Simulation summary

| Compound | Space group | System | Method | Remark | Result |
|---|---|---|---|---|---|
| HfIr6Ga5 intermetallic | Immm, #71 | - | DFT (PBEsol) | - | mean density of states in a window of roughly ±0.4 eV centred on EF 0.294 states/eV per atom |
| Cr2FeAl intermetallic | F-43m, #216 | (110) surface plane, 6.0 Å film | optB86b-vdW | doubtful: it includes the strain energy of another functional's geometry | surface energy γ 2.62 J m⁻² |
| Y3Ge2 (yttrium germanide) | P4/mbm, #127 | (101) surface plane, 3.7 Å film | hybrid DFT (HSE06) | - | workfunction 3.04 eV |
| BiTe | P-3m1 | Sr substituting for Bi (site 3 of 3), 1 in 18 | SCAN+rVV10 | doubtful: the moment doesn't fit the electron count, so bands are partly filled on this k-mesh | net spin magnetisation per cell 0.750 μ_B; maximum local spin moment 0.060 μ_B |
| Al3Cu2CoZrSc2 | Amm2, #38 | - | r2SCAN+rVV10 | - | mean density of states in a window of roughly ±0.4 eV centred on EF 0.786 states/eV per atom |
| Sc3In2Al2N7 | R3m | O substituting for N (site 7 of 7), 3.57% O | DFT (PBEsol) | - | calculated widest gap in the density of states around EF 0.945 eV; calculated energy gap between occupied and unoccupied states 0.000 eV |
| silver indium disulfide (AgInS2) | Pmn2_1, #31 | tellurium replacing sulfur (next to 1 Ag and 3 In), 1 in 16 | hybrid DFT (HSE06) | - | mean density of states in a window of roughly ±0.4 eV centred on EF 0.016 states/eV per atom |
| ZnSn2 intermetallic | Fm-3m, #225 | neutral tin-site vacancy, 24-atom cell, Sn-rich | PET-OMat-S (machine-learned potential) | - | energy of formation 0.45 eV |